Calculated properties

| formula | system | method | excess energy per unit surface area vs. the bulk and free H2 molecules [J/m^2] |
|---|---|---|---|
| Ge | (1 1 1) face, 10.0 Å film, hydrogen-capped | SevenNet-l3i5 (machine-learned potential) | 0.348 |